At the r²SCAN level, ThIr2P2 (space group P4/nmm, no. 129) (remark: the magnetic order is undecided) shows a magnetization M of 0.00 μ_B/atom.
According to r²SCAN, B1 LaP has a magnetization M of 0.00 μ_B/atom.
At the GGA-PBE level, HfGeSe (space group P4/nmm, no. 129) shows a magnetization M of 0.00 μ_B/atom.
At the r2SCAN+rVV10 level, K3Ag3Sb2 (space group R-3m, no. 166) shows a magnetization M of 0.00 μ_B/atom.
At the GGA-PBE level, CrTa3O6 (space group P63/mcm, no. 193) shows a magnetization M of 0.00 μ_B/atom.
At the r2SCAN+rVV10 level, RbNaPbSe2 (space group I-4m2) shows a magnetization M of 0.00 μ_B/atom.
According to r2SCAN+U, Li2MnVO4 (space group P2/m) (remark: the magnetic order is undecided) has a magnetization M of 0.75 μ_B/atom.
At the r2SCAN+U+rVV10 level, KMnCl3 (space group Pnma) shows a magnetization M of 0.00 μ_B/atom.
At the r2SCAN+U level, LaNd3Fe4O12 (space group Pm) (remark: 4f moments left out) shows a magnetization M of 0.00 μ_B/atom.
According to r²SCAN, PmMgZn4 (space group F-43m, no. 216) (remark: 4f moments left out) has a magnetization M of 0.00 μ_B/atom.
According to r2SCAN+U, Ba4Ni3O9 (space group Imm2) (remark: the magnetic order is undecided) has a magnetization M of 0.12 μ_B/atom.
At the r²SCAN level, AgTiF6 (space group P-1, no. 2) shows a magnetization M of 0.00 μ_B/atom.
At the r²SCAN level, CaZrF6 (space group Cmme, no. 67) shows a magnetization M of 0.00 μ_B/atom.
At the r2SCAN+U level, Fe3O2F5 (space group P-1, no. 2) shows a magnetization M of 0.00 μ_B/atom.
According to r2SCAN+rVV10, CsPdF5 (space group P-1) has a magnetization M of 0.00 μ_B/atom.
At the r²SCAN level, NaTlPdF6 (space group P-31c, no. 163) shows a magnetization M of 0.00 μ_B/atom.
At the r²SCAN level, CaSiF6 (space group P312, no. 149) shows a magnetization M of 0.00 μ_B/atom.
At the r2SCAN+rVV10 level, Sr2PI2 (space group C2/m, no. 12) shows a magnetization M of 0.00 μ_B/atom.
According to HSE, chalcopyrite-type CuPN2 has a magnetization M of 0.00 μ_B/atom.
According to r2SCAN+U, Co3F7 (space group P-1) (remark: the magnetic order is undecided) has a magnetization M of 0.20 μ_B/atom.
At the r2SCAN+U level, Cs2CoPdF6 (space group R-3m) shows a magnetization M of 0.20 μ_B/atom.
According to r²SCAN, CsTlHfF6 (space group P3m1, no. 156) has a magnetization M of 0.00 μ_B/atom.
According to r²SCAN, Ta3Cr3BeP2 (space group P-62m, no. 189) has a magnetization M of 0.18 μ_B/atom.
At the GGA-PBE level, Y2HgF7 (space group P-1, no. 2) shows a magnetization M of 0.00 μ_B/atom.